Computed values

According to rVV10, Sc2Sb2Se3Te3 [No. 8] has a volume of 29.3 Å³ per atom.
At the r2SCAN+D3(BJ) level, Va_{Pt} (q = 0) in VPt2S4Te2 [No. 2] (36-atom supercell) shows a density of states within about 0.4 eV of the Fermi level of 0.353 states/eV per atom and a largest spin moment on one atom of 1.374 μB.